Calculated properties

1. beta-cristobalite silica [No. 122]: r2SCAN meta-GGA hydrostatic piezoelectric charge coefficient 0.0 pC/N, maximum shear piezoelectric coefficient 6.4 pC/N, maximum thickness-shear mode (TSM) coupling k² 2.0 %
2. Al1 C1 Sc1 Te1 [No. 33]: r2SCAN meta-GGA hydrostatic piezoelectric charge coefficient 8.7 pC/N, lowest principal piezoelectric d coefficient (E ∥ polar axis) -9.0 pC/N, maximum shear piezoelectric coefficient 20.1 pC/N, maximum thickness-shear mode (TSM) coupling k² 3.1 %